Simulation summary

When Cu at the Σ13 (510) symmetric tilt boundary with a [001] tilt axis in bcc molybdenum (1.32 at/nm² of solute) is calculated with DFT-PBEsol (remark: the same calculation in r2SCAN missed its lab check), the E_seg at the most stable site (reference: most stable site in bulk Mo, negative = bound) is -0.93 eV.